crystal; space group; case; theory; calculated bandgap energy [eV]
MgZr2Ir3 intermetallic; P4/mmm, No. 123; (110) facet, 9.3 Å slab; r2SCAN+SOC; 0.0
ordered Mg0.25Cd0.5Zn0.25Te0.75S0.25; Cm, No. 8; -; HSE03; 1.6
silver silicide (Ag8Si); C2/m, No. 12; -; DFT (r2SCAN); 0.0
magnesium lanthanum arsenide (Mg2LaAs2); -; thin film exposing the (10-11) face, approximately 10 Å thick, indexed in the unit cell of the ordered structure; DFT (PBEsol); 0.0
Ti4NiAl7 intermetallic; Immm, No. 71; (001) facet, 18.0 Å slab; hybrid DFT (HSE06); 0.0
Hf2ZrNi intermetallic; P4/mmm, No. 123; (110) facet, 11.2 Å slab; WC; 0.0
ZrNbMn2; Fm-3m; -; r2SCAN-L; 0.0
titanium aluminum cadmium phosphide (Ti6AlCdP); P-62c, No. 190; -; r2SCAN+rVV10; 0.0